First-principles data

* InAl3PSb3 (Pmm2): DSH calculated smallest valence-to-conduction band gap at the same k-point 1.054 eV
* SiPH6F (R3m, #160): rev-vdW-DF2 calculated smallest valence-to-conduction band gap at the same k-point 4.811 eV
* AuTlSe (Cmcm, #63), in the KAuSe lattice: HSE06 calculated smallest valence-to-conduction band gap at the same k-point 0.906 eV
* Ba2Cu2Cd2Te5 (P1), at 1 GPa: r2SCAN calculated smallest valence-to-conduction band gap at the same k-point 1.299 eV
* BiPbRb (P63mc, #186): evGW0@PBEsol calculated smallest valence-to-conduction band gap at the same k-point 0.484 eV
* Pb4S2SeTe (I-42m, #121): HSEsol calculated smallest valence-to-conduction band gap at the same k-point 0.976 eV, mh* (harmonic average over directions) 0.532 m_0
* Bi2Ba5O2 (P4/mmm, #123): HSE06 calculated smallest valence-to-conduction band gap at the same k-point 0.772 eV
* Hg2Cs2Br2I3Cl (Pm, #6), under uniaxial strain of -0.8% in the [001] direction: GW (G0W0@HSE06) calculated smallest valence-to-conduction band gap at the same k-point 4.372 eV
* TlCs2Cl3 (Immm, #71): rSCAN calculated smallest valence-to-conduction band gap at the same k-point 4.510 eV
* dimercury difluoride (I4/mmm, #139): evGW0@PBEsol calculated smallest valence-to-conduction band gap at the same k-point 4.229 eV
* ZrGeSiN4 (Imma, #74): PBEsol calculated smallest valence-to-conduction band gap at the same k-point 0.414 eV
* Na6O2ClBr (Cmmm, #65): HSE06 calculated smallest valence-to-conduction band gap at the same k-point 3.325 eV
* Pt4SnS7Se3 (P3m1, #156), 1.5 GPa: GFN1-xTB (tight binding) (remark: doubtful: the gap is so narrow that the bands may be crossed or inverted) calculated smallest valence-to-conduction band gap at the same k-point 0.560 eV
* AlCuSiTe4 (I-4, #82), ε_biax = -1% in the (001) plane: r2SCAN calculated smallest valence-to-conduction band gap at the same k-point 1.599 eV
* C23H25NO4 (P-1, #2), 2 GPa: HISS calculated smallest valence-to-conduction band gap at the same k-point 2.808 eV
* CH3Cl (Cmc21, #36), 3 GPa: r2SCAN+rVV10 calculated smallest valence-to-conduction band gap at the same k-point 6.344 eV
* AlIn5As2P4 (P1, #1), ε_biax = -0.5% in the (010) plane: HSE06 calculated smallest valence-to-conduction band gap at the same k-point 1.547 eV, mh* (harmonic average over directions) 0.236 m_0, strain energy per atom 0.484 meV atom⁻¹, average in-plane stress (tensile positive) -0.601 GPa
* Y6SiC2I6 (C2/m): HSE06+D3(BJ) calculated smallest valence-to-conduction band gap at the same k-point 1.160 eV
* Hg2Zn2SSe3 (R3m): HSE06 calculated smallest valence-to-conduction band gap at the same k-point 0.590 eV
* ZnMgSi2O6 (P3m1, #156): r2SCAN calculated smallest valence-to-conduction band gap at the same k-point 1.864 eV
* WTeO6 (Cmmm): PBE0@PBE calculated smallest valence-to-conduction band gap at the same k-point 3.572 eV
* TiPbAs2O8 (C2/m, #12), in the BaTiAs2O8 lattice: DD-PBE0 calculated smallest valence-to-conduction band gap at the same k-point 4.846 eV, median ħω of optical transitions 9.207 eV
* TiHf2S6 (P-31m, #162): PBEsol+SOC calculated smallest valence-to-conduction band gap at the same k-point 0.981 eV
* Ti3PbO7 (P21/m, #11), under uniaxial strain of -2% in the [100] direction: HSEsol calculated smallest valence-to-conduction band gap at the same k-point 3.584 eV